Calculated properties

According to hybrid DFT (HSE06), Co3Pt5(110) (space group P4/mmm) (7.6 Å slab) (remark: doubtful: the cells may be in different spin or electronic states, so their differences needn't come from the stated change) has a density of states within about 0.2 eV of the Fermi energy of 0.298 states/eV per atom, a spin polarization ratio near the Fermi energy of -10.58 % and a largest local spin magnetic moment μ_spin of 2.558 Bohr magnetons.
According to DFT (PBEsol), CaCo2P2(100) (space group I4/mmm) (5.7 Å slab) has a magnetic moment per atom of 0.00 μ_B/atom.
According to hybrid DFT (HSE06), KGeVCl6 (space group P312) has an enthalpy of formation of -1.50 eV per atom.
According to DFT (r2SCAN), the (001) facet of vanadium (V) (space group Fd-3m) (4.6 Å slab) has an average nearest-neighbour interatomic distance of 2.264 angstrom, a film thickness (nucleus to nucleus) of 3.271 angstrom and a shortest interatomic distance of 2.021 angstrom.
At the r2SCAN+SOC level, ZrFeNiSi2 (space group I-4m2) shows a density of states within about 0.4 eV of the Fermi energy of 0.534 states/eV per atom.
According to hybrid DFT (HSE06), YbGd2In3 (space group P-3m1) has a density of states within about 0.4 eV of the Fermi energy of 0.436 states/eV per atom, a spin polarization ratio near the Fermi energy of 0.51 % and a largest local spin magnetic moment μ_spin of 7.214 Bohr magnetons.
According to r2SCAN-L, Al_Ta[0] in HfTaAl4 (space group F-43m) (24 atoms/cell) has a density of states within about 0.4 eV of the Fermi energy of 0.455 states/eV per atom.
According to DFT (PBEsol), MgY4In3(100) (space group I4/mmm) (7.9 Å slab) has a work function φ of 3.73 eV.
According to DFT (PBEsol), Ca3Ag2Zn(110) (space group P4/mmm) (5.1 Å slab) has a density of states within about 0.2 eV of the Fermi energy of 0.846 states/eV per atom.
At the DFT (PBEsol) level, Al3N2P (space group Cmc2_1) shows a θ_D^el of 727.0 K.
At the hybrid DFT (HSE06) level, Al3As2Sb(10-10) (space group P6_3mc) (10.7 Å slab) shows a calculated minimum direct energy gap of 1.463 eV.
According to PET-MAD-S 1.6 (machine-learned potential), Ga_Au[0] (site 2 of 4) in Au4Ga3Sn3 (space group P3m1) (40-atom host supercell, chemical potentials taken from the elemental phases) has a ΔE_f of 0.71 eV.
At the sX-LDA level, ordered ZnS0.6Se0.4(010) (space group Imm2) (9.7 Å slab) shows a calculated minimum direct energy gap of 2.828 eV.
According to DFT (PBEsol), the (100) surface of BaFeCoP2 (space group I-4m2) (7.4 Å film) has a work function φ of 3.97 eV.
According to DFT (LDA), Ga2NP(110) (space group Pmc2_1) (12.1 Å slab) has a calculated minimum direct energy gap of 1.154 eV.
At the DFT (PBEsol) level, the (11-20) surface of Mg3Au2Ag2 (space group R-3m) (9.2 Å film) shows a work function φ of 4.20 eV.
At the DFT (r2SCAN) level, Te_i[0] in MgCd6Se6Te (space group R3m) (42-atom host supercell, chemical potentials taken from the elemental phases) shows a ΔE_f of 1.95 eV.
According to MS-PBEl, Ba3Ag4Sn2 (space group C2/m) has a density of states within about 0.2 eV of the Fermi energy of 0.603 states/eV per atom.
According to DFT (r2SCAN), IrPtTe6 (space group R-3) has a volume of 25.6 Å^3/atom.
According to PET-MAD-S 1.6 (machine-learned potential), La2PtPd(11-20) (space group R-3m) (6.3 Å slab) has a surface energy per unit area of 1.10 J/m2.
According to hybrid DFT (HSE06), U_Ni[0] in UNi4Al (space group F-43m) (24-atom host supercell, chemical potentials taken from the elemental phases) (remark: doubtful: it includes the strain energy of another functional's geometry) has a ΔE_f of 0.87 eV.
At the DFT (PBEsol) level, a (100) film of MnAu3 (roughly 8 angstroms thick) shows a work function φ of 4.89 eV.
At the r2SCAN+SOC level, VPt4Pd2 (space group C2/m) shows a calculated band-gap energy of 0.00 eV.
According to optPBE-vdW, Ta_Mn in MnGa4 (space group R-3m) (sublattice concentration 1/6) has a density of states within about 0.4 eV of the Fermi energy of 0.341 states/eV per atom, a spin polarization ratio near the Fermi energy of 6.10 %, a net spin magnetisation per cell of 0.633 Bohr magnetons and a largest local spin magnetic moment μ_spin of 0.831 Bohr magnetons.